{"formula": "RhCu2", "sg": "P-3m1, trigonal", "case": "Fe on the Rh site, 1 in 9", "xc": "r²SCAN+rVV10", "remark": "doubtful", "substitution energy E_sub [eV]": -0.23}
{"formula": "Pt2Pd8Bi", "sg": "P-1, triclinic", "case": "neutral vacant Pt site, 33-atom cell, from the pure elements", "xc": "r²SCAN", "defect formation enthalpy ΔHf [eV]": 1.38}
{"formula": "In2Ga2Al3Sb7", "sg": "P1, triclinic", "case": "neutral Ga antisite on the In site (site 1 of 2), 28-atom cell", "xc": "r²SCAN+D3(BJ)-ATM", "calculated maximum gap around the Fermi energy [eV]": 0.766, "calculated electronic gap between occupied and empty levels [eV]": 0.766}
{"formula": "CaMg6Y", "sg": "P-6m2, hexagonal", "case": "neutral Y antisite on the Mg site (site 1 of 2), 48-atom cell, from the pure elements", "xc": "LDA", "remark": "doubtful: it includes the strain energy of another functional's geometry", "defect formation enthalpy ΔHf [eV]": 0.31}
{"formula": "SrBe2P2", "sg": "I4/mmm, tetragonal", "case": "(101) facet, 10.5 Å film", "xc": "HSE", "EA [eV]": 3.71}
{"formula": "TaWMo", "sg": "I4mm", "case": "(110) surface, 13.5 Å film", "xc": "WC", "density of states N(E) averaged over approximately EF ± 0.2 eV [states/eV per atom]": 0.638}
{"formula": "Zn2In3MnS8", "sg": "R-3m, rhombohedral", "xc": "BLYP", "total magnetic moment per atom [Bohr magnetons per atom]": 0.29}
{"formula": "YRu2GeSi", "sg": "I4mm", "case": "(100) surface, 6.2 Å film", "xc": "PET-OMat-S (machine-learned potential)", "surface energy per unit area [J/m^2]": 2.01}
{"formula": "LaScGa2", "sg": "P4/mmm, tetragonal", "case": "Hf on the La site, 1 in 8", "xc": "HSE", "remark": "doubtful: it includes the strain energy of another functional's geometry", "substitution energy E_sub [eV]": 1.50}
{"formula": "MgV4S8", "sg": "F-43m, cubic", "xc": "HSE", "total magnetic moment per atom [Bohr magnetons per atom]": 0.46}
{"formula": "WMoS2Te2", "case": "sheet", "xc": "HSE", "remark": "doubtful", "EA [eV]": 3.07}
{"formula": "GdScGe", "sg": "I4/mmm, tetragonal", "case": "(001) facet, 15.5 Å film", "xc": "r²SCAN", "density of states N(E) averaged over approximately EF ± 0.2 eV [states/eV per atom]": 0.563, "spin polarisation near the Fermi level [%]": 70.35, "largest atomic spin magnetic moment [μ_B]": 7.046}
{"formula": "PbMn2Br6", "sg": "C2/m", "case": "sheet, 2 layers", "xc": "PBEsol+DMFT", "max. long-lived d moment (PM state) [μ_B]": 4.875, "instantaneous d-shell moment (maximum over sites) [μ_B]": 4.888}
{"formula": "FePd2Cu", "case": "(100) film, about 8 Å thick ({110} on the underlying tetragonal axes)", "xc": "LDA", "total magnetic moment per atom [Bohr magnetons per atom]": 0.95}
{"formula": "Ag2Cu7", "sg": "R-3, rhombohedral", "case": "(11-20) facet, 4.6 Å film", "xc": "r²SCAN", "mean nearest-neighbor separation [angstrom]": 2.456, "slab thickness between the outermost nuclei [angstrom]": 3.264, "min. internuclear distance [angstrom]": 2.403}
{"formula": "VCu2", "sg": "P6/mmm, hexagonal", "case": "(10-10) facet, 17.9 Å film", "xc": "WC", "calculated band gap Eg [eV]": 0.00}